formula, symmetry, system, theory, remark, result
rhombohedral barium metatitanate, #160, -, DFT (PBEsol), "the same calculation in r2SCAN+rVV10 missed its lab check; the cell is polar, so this may be a frozen ferroelectric's response", ε(0) (at 0 K) 55.9
gaseous AlBr2(PMe3), -, name: dibromo(trimethylphosphine)aluminium, ωB97M-V//ωB97X-D3(BJ), not checked against measurements, adiabatic electron affinity (AEA) 1.70 eV
Ir, Fm-3m, "Br trapped at a vacancy, vacancies in equilibrium, under 1 bar each of HBr and H2, if no compound forms", PBEsol on rescaled r²SCAN geometries, not checked against measurements, base-10 logarithm of the solid solubility of bromine at 100 °C in atoms per matrix atom -68.9; base-10 logarithm of the solid solubility of bromine at 400 °C in atoms per matrix atom -39.8; base-10 logarithm of the solid solubility of bromine at 800 °C in atoms per matrix atom -26.3
hydroxylated (-111)-oriented monoclinic HfO2 surface with 2.3 × 10¹⁴ terminal and 2.3 × 10¹⁴ bridging OH per cm², -, "band of the O-H stretch of OH bonded to two Hf (one mode per cell) at the reacting site after the step O-H* + HfCl4 → O-HfCl3* + HCl, 1.3 nm² cell", rev-vdW-DF2, the product may have lower forms, mean bond distance of the stretching bonds 0.973 Å
gas-phase reaction SiH2(NMe2)2 → Si(NMe2)2 + H2, -, -, transition-state theory on r²SCAN-D4//PBE0-D3(BJ), not checked against measurements, base-10 logarithm of the high-pressure limiting rate constant (in s⁻¹) at 200 °C -18.2; base-10 logarithm of the high-pressure limiting rate constant (in s⁻¹) at 300 °C -12.6; base-10 logarithm of the high-pressure limiting rate constant (in s⁻¹) at 400 °C -8.7
amorphous In-Ga-Zn-O (In:Ga:Zn = 2:1:2), -, "In atom (neighbours O at 2.12, 2.16, 2.18, 2.19, 2.20 and 2.24 Å; nearest metal In at 3.14 Å; 5.31 Å from the defect) at an O vacancy (charge +1; the missing O was bonded to 1 In and 3 Zn; nearest metals In at 2.2 Å, Zn at 2.2 Å, Zn at 2.3 Å, Zn at 2.5 Å and Zn at 3.7 Å)", LAK on r²SCAN geometries, not checked against measurements; a learned potential made the glass; it may ionize in a larger cell; the isotropic part lacks core polarization; this form is never the stable one in HSE06, ¹¹⁵In isotropic hyperfine coupling constant 83.0 MHz; A_min(¹¹⁵In) (hyperfine principal value of smallest magnitude) 83.0 MHz; ¹¹⁵In A-tensor principal value (middle by absolute value) 83.0 MHz; ¹¹⁵In HFCC (largest-magnitude principal component) 84.0 MHz
wurtzite GaN with Sc on 45.8% of the cation sites, -, "stress-free, one quasi-random Ga26Sc22N48 cell, uniform polarization reversal through the layered hexagonal structure", DFT-LDA, not checked against measurements, "barrier height for polarization switching 87.1 meV per formula unit; energy of the polarization-reversed state with respect to the starting state, for a fixed dopant arrangement -1.8 meV per formula unit"
Ag (metallic silver), #225, substitutional Ni solute on the Ag site at a coherent (111) twin boundary, r2SCAN meta-GGA, this method missed its lab check, "change in fault energy per 1% of sites, estimated for a dilute random solid solution 0.7 mJ/m²"